Calculated properties

formula, symmetry, case, theory, remark, A_iso(¹¹⁵In) [MHz], "axial component of the ¹¹⁵In hyperfine tensor, (A∥ − a_iso)/2 [MHz]"
indium gallium zinc oxide, "P2/m, #10", "Rh incorporated on the Ga sublattice, Ga and Zn ordered in rows, charge +1, spin 1/2, about Cs symmetry, nucleus: In with 6 O at 2.16 to 2.23 Å, 4.98 Å from the atom with the most spin, mean of 2 alike", r²SCAN on HSE06 geometries, the isotropic part lacks core polarization, 2.68, 0.20
bixbyite In2O3, Ia-3, "Mg on In's site, charge 0, spin 1/2, on the In site with 6 O at a mean 2.19 Å, about C2 symmetry, nucleus: In with 6 O at 2.12 to 2.24 Å, 4.45 Å from the atom with the most spin, mean of 2 alike", PBEsol on HSE06 geometries, "a lower, rearranged state exists; the isotropic part lacks core polarization", -9.39, 0.28
indium monophosphide, -, "P interstitial, charge +2, spin 1/2, about C3v symmetry, nucleus: In with 5 P at 2.50 to 2.91 Å, 2.91 Å from the atom with the most spin, mean of 3 alike", HSE06 hybrid DFT, this charge is never the stable one; the isotropic part lacks core polarization, 85.6, -1.58